Computed values

We ran r2SCAN on intermetallic CoAg6Sn (space group P31m) and found that its volume per atom is 17.4 Å³/atom.
We ran the RPA on a second structure type (on r2SCAN's orbitals) on ZrNH (space group Pnma) and found that its RPA total energy of the ZrBeSi-type polymorph relative to this structure is 71 meV atom⁻¹.